Simulation summary

At the HSE06 hybrid DFT level, ordered Na0.5K0.5In0.5Ga0.5F3 (space group F-43m) shows a computed smallest direct gap of 5.259 eV.
At the SCAN0 level, zinc blende boron phosphide shows a computed band gap of 2.83 eV. Experimentally, it has a band gap of 2.0 eV (298 K).
According to r2SCAN meta-GGA, Y2S (space group P6_3mc) (remark: doubtful) has a resistivity from phonons at 300 K (in the basal plane) of 146.1 μΩ cm, a resistivity from phonons at 300 K (along c) of 113.5 μΩ cm, an electron-phonon coupling constant λ of 0.609 and an electrons' mean free path at 300 K of 3.131 nm.
According to r2SCAN meta-GGA, SrLaAsS (space group R3m) has a static dielectric constant of 19.7.